{"formula": "MnWO4", "sg": "Cmcm", "case": "neutral Mn vacancy, 36-atom cell", "xc": "r²SCAN", "remark": "not the ground state", "average outward breathing displacement of the defect's nearest neighbours [angstrom]": 0.437, "largest displacement magnitude among host-lattice atoms [angstrom]": 0.836}
{"formula": "TiW", "sg": "Pmmn", "case": "neutral titanium-on-tungsten antisite (next to 12 Ti and 2 W), 32-atom supercell", "xc": "r²SCAN", "remark": "doubtful: a label or description may not fit the structure that was computed", "average outward breathing displacement of the defect's nearest neighbours [angstrom]": 0.024}
{"formula": "MgLaGa2Al", "sg": "I-4m2", "case": "neutral aluminum-on-magnesium antisite, 25-atom supercell", "xc": "r²SCAN", "average outward breathing displacement of the defect's nearest neighbours [angstrom]": -0.057, "largest displacement magnitude among host-lattice atoms [angstrom]": 0.060}
{"formula": "KBi2SbO6", "sg": "R3", "case": "neutral bismuth vacancy (site 1 of 2), 40-atom supercell", "xc": "r²SCAN", "average outward breathing displacement of the defect's nearest neighbours [angstrom]": 0.332, "largest displacement magnitude among host-lattice atoms [angstrom]": 0.964}